At the r2SCAN level, Al<sub>9</sub>CdMnMo [P-6m2] shows a density of states within about 0.4 eV of the Fermi level of 0.431 states/eV per atom, a spin polarisation near the Fermi level of -12.18 % and a largest spin moment on one atom of 2.666 μB.
According to PBE, orthorhombic dimolybdenum carbide (+1% biaxial strain in the (001) plane) has a density of states within about 0.4 eV of the Fermi level of 0.568 states/eV per atom.
According to PBEsol, Mo<sub>2</sub>Se<sub>9</sub>W [P-3m1] has a density of states within about 0.4 eV of the Fermi level of 0.791 states/eV per atom.
According to PBEsol, MgCdW2O6 [Pmn21] (-1.2% biaxial strain in the (010) plane) (remark: doubtful: the average over energy may be far from the value at the Fermi level itself, and can even change the other way) has a density of states within about 0.4 eV of the Fermi level of 0.358 states/eV per atom.